Simulation summary

crystal	space group	case	method	remark	largest single-atom μ_orb (magnitude) [μB]
Fe2CoSn3	Cmmm	-	PBEsol+SOC	-	0.086
ZrV5O3	P31m	on the lattice of ZrAg5O3	optB88-vdW+SOC	-	0.035
VTe2	P-3m1	+3.6% shear strain between [1-100] and [0001]	r2SCAN+SOC	-	0.022
barium manganese iron phosphide BaMnFeP2	I-4m2	-	PBEsol+SOC	doubtful	0.044
DyTi2Co2 intermetallic	I4/mmm	+1.5% uniaxial strain along [100], other dimensions held	PBEsol+U+SOC	doubtful: the run may have ended in a false, metastable or unconverged electronic or spin state	2.183